{"formula": "t-HfO2:Gd (P42/nmc) with 6.25% Gd on the cation sublattice and 1.56% charge-compensating V_O on the O sublattice", "case": "coherent with the (111) plane of the polar phase at -2% biaxial strain, in its own most stable orientation, one SQS supercell (Hf30Gd2O63)", "xc": "r²SCAN+rVV10", "remark": "this method missed its lab check; the tetragonal cell is distorted, and is tetragonal only on average; linear only in small fields", "one third of the trace of the static dielectric tensor at fixed strain": 28.1, "static ε^S33 in the film frame, fourfold axis at ~55° to the film normal": 26.6, "smallest principal component of the clamped static dielectric tensor": 18.3, "ε2^S (static, ε1^S ≤ ε2^S ≤ ε3^S, principal values)": 27.9, "greatest principal value of the static relative permittivity tensor at zero strain change": 38.1}
{"formula": "polar orthorhombic (Pca21) HfO2 with In on 12.5% of the cation sites and Ta on 12.5% of the cation sites", "case": "cell and ions relaxed to zero stress, single Hf24In4Ta4O64 SQS cell", "xc": "GGA-PBEsol", "one third of the trace of the static dielectric tensor at fixed strain": 23.4, "static relative permittivity εr along the long axis a at constant strain": 21.0, "static relative permittivity εr along the b axis at constant strain": 25.8, "εc at fixed strain (static, polar axis)": 23.5}